{"formula": "Fe1 Ni1 Te2", "sg": "P-3m1", "case": "under biaxial strain of -1.5% in the (10-10) plane", "xc": "MACE-MPA-0 (machine-learned potential)", "energy relative to the unstrained cell [meV/atom]": 3.062, "mean in-plane stress, positive in tension [GPa]": -1.817}
{"formula": "NiAs-type nickel(II) sulfide", "case": "+1.5% axial strain along [1-100] at fixed cross-section", "xc": "PET-OMat-S (machine-learned potential)", "energy relative to the unstrained cell [meV/atom]": 1.502, "uniaxial stress, positive in tension [GPa]": 2.439}
{"formula": "O6 Si1 Sn1 Zn2", "sg": "R3", "case": "under biaxial strain of +2% in the (11-20) plane", "xc": "PET-MAD-S 1.6 (machine-learned potential)", "energy relative to the unstrained cell [meV/atom]": 9.122, "mean in-plane stress, positive in tension [GPa]": 7.227}
{"formula": "rock-salt tantalum carbide", "sg": "Fm-3m", "case": "-3% axial strain along [111] at fixed cross-section", "xc": "PET-OMat-S (machine-learned potential)", "energy relative to the unstrained cell [meV/atom]": 16.32, "uniaxial stress, positive in tension [GPa]": -15.90}
{"formula": "In3AlP2Sb2", "sg": "R3m", "case": "+1% uniaxial strain along [11-20], other dimensions held", "xc": "GGA-PBE", "energy relative to the unstrained cell [meV/atom]": 0.657, "uniaxial stress, positive in tension [GPa]": 0.743}
{"formula": "Ni1 Rb2 Te2", "sg": "Immm", "case": "uniaxial [010] strain of +1%", "xc": "AM05", "energy relative to the unstrained cell [meV/atom]": 0.274, "uniaxial stress, positive in tension [GPa]": 0.258}
{"formula": "α-magnesium antimonide", "case": "(11-20)-plane biaxial strain: +1%, cell clamped out of plane", "xc": "r²SCAN", "energy relative to the unstrained cell [meV/atom]": 1.669, "mean in-plane stress, positive in tension [GPa]": 1.012}
{"formula": "C1 Si7", "sg": "Pm", "case": "uniaxial [100] strain of -1.5%", "xc": "MACE-MPA-0 (machine-learned potential)", "energy relative to the unstrained cell [meV/atom]": 2.025, "uniaxial stress, positive in tension [GPa]": -2.443}
{"formula": "Al10 Cu1 Pt4", "sg": "I4/mmm", "case": "uniaxial [110] strain of +1.2%", "xc": "SevenNet-l3i5 (machine-learned potential)", "energy relative to the unstrained cell [meV/atom]": 0.210, "uniaxial stress, positive in tension [GPa]": 0.319}
{"formula": "rutile ruthenium dioxide", "case": "under biaxial strain of +2% in the (001) plane", "xc": "GFN1-xTB (tight binding)", "energy relative to the unstrained cell [meV/atom]": 7.880, "mean in-plane stress, positive in tension [GPa]": 5.373}
{"formula": "Al4 As1 P2 Sb1", "sg": "Pmm2", "case": "uniaxial [001] strain of +1.5%", "xc": "GGA-PBEsol", "energy relative to the unstrained cell [meV/atom]": 1.134, "uniaxial stress, positive in tension [GPa]": 1.090}
{"formula": "ordered Hg0.5Zn0.5S", "sg": "P6_3mc", "case": "uniaxial [11-20] strain of +1.6%", "xc": "GGA-PBEsol", "energy relative to the unstrained cell [meV/atom]": 1.020, "uniaxial stress, positive in tension [GPa]": 0.922}